a-Si0.69Al0.24Sc0.07OxNy (N/(N+O) = 0.33) was studied in a learned potential, where its density equals 2.750 g/cm³, its number density equals 80.288 atoms/nm³ and its mean coordination of the cations equals 4.157.

a-ZrO2-MgO (44 mol% MgO, balance ZrO2) was studied in r²SCAN+rVV10 (remark: a learned potential made the glass), where its density equals 4.551 g/cm³, its Young's modulus equals 129.518 GPa, its mean coordination of the cations equals 5.626, its mean bond length equals 2.085 Å and its formation energy equals -3.388 eV/atom.

Within r²SCAN, amorphous Ni83Cu10B7 (remark: a learned potential made the glass) is found to have a density of 8.818 g/cm³, a mean coordination of 12.02, a mean bond length of 2.441 Å and a formation energy of 0.096 eV/atom.

a-Al0.65Si0.35OxNy (N/(N+O) = 0.37) was studied in r²SCAN+rVV10 (remark: a learned potential made the glass), where its density equals 3.02 g/cm³.

a-Ge12Se29Si21Te38 was studied in r²SCAN+rVV10 (remark: a learned potential made the glass), where its density equals 4.26 g/cm³.

a-Cu63N16Ni7Ti14 was studied in r²SCAN (remark: a learned potential made the glass), where its density equals 7.531 g/cm³ and its formation energy equals -0.262 eV/atom.

a-HfO2-Ta2O5 (28.2 mol% Ta2O5, balance HfO2) was studied in r²SCAN+rVV10 (remark: a learned potential made the glass), where its density equals 8.395 g/cm³, its Young's modulus equals 108.473 GPa, its mean coordination of the cations equals 5.984, its mean bond length equals 2.043 Å and its formation energy equals -3.381 eV/atom.

a-Si0.61Ta0.32Al0.07OxNy (N/(N+O) = 0.32) was studied in a learned potential, where its density equals 4.400 g/cm³, its number density equals 71.447 atoms/nm³ and its mean coordination of the cations equals 4.340.